DFT results

Calculations on the (110) surface of VN in I41md (4.7 Å film) with DFT-PBEsol yield an IP of 3.41 eV.
Calculations on the (110) surface plane of CrScO4 in I41/amd (4.8 Å thick) with DFT-r2SCAN yield an IP of 5.92 eV.
Calculations on the (100) surface plane of WCaO4 in I41/amd (11.0 Å thick) with DFT-HSE06 yield an IP of 8.64 eV.
With DFT-HSE06, we obtain for the (010) surface plane of Au2RbAsS4 in I222 (11.8 Å thick) an IP of 6.28 eV.
Calculations on the (010) surface plane of Al2GaAs2Sb in Imm2 (6.2 Å thick) with DFT (LDA) yield an IP of 4.84 eV.
Calculations on the (110) surface of CaNbO4 in P-1 (7.5 Å film) with DFT-PBEsol yield an IP of 5.86 eV.
With DFT-HSE06, we obtain for the (010) surface plane of Cu2TlKCl4 in I222 (7.4 Å thick) (remark: doubtful: the cells may differ in a second way, such as a distortion that only some of them made, so their differences needn't come from the stated change) an IP of 7.00 eV.
Calculations on the (110) surface plane of CaKClBr2 in Cmcm (12.1 Å thick) with HISS+SOC yield an IP of 7.65 eV.